formula	space group	case	method	remark	bond length d of the most stretched Re–Re pair at a shear strain of 0% [Å]	bond length d of the most stretched Re–Re pair at a shear strain of 1.4% [Å]	bond length d of the most stretched Re–Re pair at a shear strain of 3.5% [Å]	bond length d of the most stretched Re–Re pair at a shear strain of 5.2% [Å]	bond length d of the most stretched Re–Re pair at a shear strain of 6.1% [Å]	bond length d of the most stretched Re–Re pair at a shear strain of 7% [Å]
Re (rhenium)	P6₃/mmc	sheared along [11̄00] on (0001), cell otherwise free to relax	r2SCAN	in r2SCAN the structure is unstable, or nearly so, even before it's strained	2.740	2.759	2.788	2.873	2.902	2.930